DFT results

crystal; symmetry; case; method; remark; ionisation energy [eV]
BaO3; #41; (010) slab, 7.1 Å thick layer; TASK; -; 4.09
Zr3TiS8; R-3m; sheet, 2 layers; r2SCAN+D3(BJ); -; 6.61
ordered Hg0.8Zn0.2S; #119; (100) slab, 8.1 Å thick layer; SOGGA; -; 5.46
SrAuP; #187; (11-20) slab, 4.3 Å thick layer; HSE06 hybrid DFT; -; 3.30
LaHS2; #11; (100) slab, 15.6 Å thick layer; DFT (PBEsol); -; 5.67
MgZn2S2Te; Imm2; (010) surface, 10.2 Å film; r2SCAN meta-GGA; -; 5.26
InGa2PSb2; #8; (010) slab, 8.5 Å thick layer; DFT (PBEsol); -; 4.72
NaLiTe; #129; (100) slab, 9.0 Å thick layer; DFT (PBEsol); -; 4.50
Ge6TeSe5; #8; (010) slab, 11.9 Å thick layer; LAK; -; 5.07
B3PAsSb; Cm; (010) surface, 8.5 Å film; PBEsol+D3(BJ); -; 5.19
WReS4; #2; 2D sheet, layer number N = 1; rVV10; -; 5.88
calcium molybdate (CaMoO4); #141; (110) slab, 7.8 Å thick layer; r2SCAN meta-GGA; -; 7.94
FrYO2; #194; (11-20) slab, 3.5 Å thick layer; DFT (PBEsol); -; 3.86
YAgSSe; #4; (100) slab, 12.5 Å thick layer; DFT-LDA; -; 5.48
NaSrBi; P-62m; (10-10) surface, 14.4 Å film; sX-LDA; -; 3.18
CaMgS2; Cmcm; (001) surface, 16.4 Å film; HISS; -; 6.09
Cd2ZnS2Te; #8; (010) slab, 6.2 Å thick layer; HSE06 hybrid DFT; -; 6.17
InGeO3; #162; (10-10) slab, 13.9 Å thick layer; r2SCAN meta-GGA; -; 5.78
thallium metaphosphate (TlPO3); #14; (001) slab, 18.1 Å thick layer; HSE12s; -; 7.57
LiCl2; #2; (100) slab, 7.0 Å thick layer; SG4; -; 7.16
In2S2Se; #15; (001) slab, 6.0 Å thick layer; TM; -; 5.73
Ag2GeSSe2; #36; (100) slab, 6.1 Å thick layer; HISS; doubtful: this k-mesh is coarse for a metal; 6.45
RaS2; #15; (010) slab, 9.6 Å thick layer; DFT (PBEsol); -; 4.31
AlB2P2As; #119; (100) slab, 6.9 Å thick layer; HSE12; -; 5.16